Calculated properties

bare Mo(110) versus amorphous SiO2 with 4.1 OH per nm², initial uptake of bis(cyclopentadienyl)dihydridomolybdenum after the inhibitor (dimethylamino)trimethylsilane (100 Pa; a full layer wherever it stays), precursor at 10 Pa
functional: transition-state theory on optB88-vdW//r2SCAN+rVV10 (no better than guessing on published processes)
remark: r2SCAN+rVV10 missed its lab check on sticking probabilities; first steps on ideal surfaces, not a film's selectivity; one patch of a glass that a learned potential made; the slab has a lower form; this approach missed its lab check on selectivity; uptake on Mo(110) is rough; uptake on SiO2 is rough
lg of the substrate-to-substrate uptake rate ratio, Mo(110) divided by SiO₂, T = 150 °C: 31.4
lg of the substrate-to-substrate uptake rate ratio, Mo(110) divided by SiO₂, T = 250 °C: 25.3